formula; case; functional; remark; result
TS for inward diffusion of F at Ru(0001); the most weakly bound atom of an adsorbed layer of 5.2 F atoms/nm² (3 per cell), with the others left on the surface, between its most stable site on the surface and that 2.15 to 4.3 Å deep; rev-vdW-DF2; "the saddle leads to a state with a displaced host atom; the saddle leads to a state with another adatom moved"; "max. host atom displacement (combined effect of all F in the cell) 1.00 Å; total strain energy of the substrate in the simulation cell, arising from all its F atoms 5.59 eV"
sulfur interstitial in the subsurface region of Rh(100); 1.7 S atoms/nm², lowest-energy site 2.15–4.3 Å below the surface; rev-vdW-DF2; -; "maximum displacement of the host atoms 1.19 Å; energy penalty for host lattice deformation 2.92 eV"
B* on Si/Ti-terminated TiSi(210); axes b < c < a, 1.0 B atoms/nm², most stable site; rev-vdW-DF2; -; "maximum displacement of the host atoms 0.26 Å; energy penalty for host lattice deformation 0.33 eV"
saddle point for N diffusing into ferromagnetic Ni(111); N coverage 2.1 × 10¹⁴ cm⁻², lowest-energy adsorption site ↔ lowest-energy subsurface site no deeper than 2.15 Å; rev-vdW-DF2; -; "maximum displacement of the host atoms 0.88 Å; energy penalty for host lattice deformation 1.39 eV"
F/Pt(111); least strongly bound atom of the F adlayer (4.2 nm⁻², 2 per cell), lowest-energy site, other adatoms remaining on the surface; rev-vdW-DF2; -; "max. host atom displacement (combined effect of all F in the cell) 0.08 Å; total strain energy of the substrate in the simulation cell, arising from all its F atoms 0.06 eV"
subsurface interstitial B under the Si-terminated NbSi2(10-12) surface; 1.0 B atoms/nm², most stable site 2.15 to 4.3 Å deep; rev-vdW-DF2; -; "maximum displacement of the host atoms 0.48 Å; energy penalty for host lattice deformation 1.19 eV"
oxygen interstitial in the subsurface region of Cu(100); least tightly bound of 3 adsorbed O per cell (5.1 per nm²), incorporated at its most favorable site 2.15 to 4.3 Å into the slab, with the others kept on the surface; rev-vdW-DF2; -; "max. host atom displacement (combined effect of all O in the cell) 0.64 Å; total strain energy of the substrate in the simulation cell, arising from all its O atoms 1.25 eV"
subsurface interstitial S under the Al-terminated γ-TiAl(110) surface; indices of the four-atom cell, 1.5 S atoms/nm², most stable site 2.15 to 5 Å deep; rev-vdW-DF2; metastable, as a structure with a displaced host atom lies lower; "maximum displacement of the host atoms 0.39 Å; energy penalty for host lattice deformation 1.98 eV"
interstitial H in the subsurface of Al/Ru-terminated RuAl(110); energetically most favourable site up to 2.15 Å into the slab, at 1.3 H atoms per square nanometre; rev-vdW-DF2; -; "maximum displacement of the host atoms 0.26 Å; energy penalty for host lattice deformation 0.27 eV"
the transition state for diffusion of N into the Nb(110) surface; 1.6 N atoms/nm², between its most stable site up to 2.15 Å deep and that 2.15 to 4.3 Å deep; rev-vdW-DF2; -; "maximum displacement of the host atoms 0.24 Å; energy penalty for host lattice deformation 0.77 eV"
the transition state for diffusion of B into the Si-terminated hexagonal MoSi2(10-11) surface; 1.4 B atoms/nm², between its most stable site up to 2.15 Å deep and that 2.15 to 4.3 Å deep; rev-vdW-DF2; the saddle leads to a state with a displaced host atom; "maximum displacement of the host atoms 1.87 Å; energy penalty for host lattice deformation 2.75 eV"
transition state for diffusion of O into the Si-terminated C49-TiSi2(021) surface; axes a < c < b, the most weakly bound atom of an adsorbed layer of 4.9 O atoms/nm² (4 per cell), with the others left on the surface, between its most stable site up to 2.37 Å deep and that 2.37 to 4.73 Å deep; rev-vdW-DF2; the real surface would probably be partly covered by its own adatoms; "max. host atom displacement (combined effect of all O in the cell) 0.38 Å; total strain energy of the substrate in the simulation cell, arising from all its O atoms 2.20 eV"
S* on Co/Si-terminated CoSi2(110); S areal density 1.2 nm⁻², minimum-energy site; rev-vdW-DF2; -; "maximum displacement of the host atoms 0.14 Å; energy penalty for host lattice deformation 0.17 eV"
transition-state structure for N diffusing into Al3Ti(110) (Al termination); 5.7×10¹⁴ N atoms/cm² adlayer (4 per cell), weakest-bound atom, others on the surface, between most stable sites at ≤ 2.15 Å and 2.15–5 Å depth; rev-vdW-DF2; -; "max. host atom displacement (combined effect of all N in the cell) 0.86 Å; total strain energy of the substrate in the simulation cell, arising from all its N atoms 2.46 eV"
saddle point for F migration into the Co/Si-terminated (100) surface of CoSi; F at 1.3 at./nm², between its strongest binding sites 0 to 2.15 Å and 2.15 to 4.3 Å under the surface; rev-vdW-DF2; the saddle leads to a state with a displaced host atom; "maximum displacement of the host atoms 0.96 Å; energy penalty for host lattice deformation 2.46 eV"
subsurface interstitial F under the Mo(100) surface; the most weakly bound atom of an adsorbed layer of 10.1 F atoms/nm² (8 per cell), with the others left on the surface, most stable site up to 2.15 Å deep; rev-vdW-DF2; -; "max. host atom displacement (combined effect of all F in the cell) 1.36 Å; total strain energy of the substrate in the simulation cell, arising from all its F atoms 2.87 eV"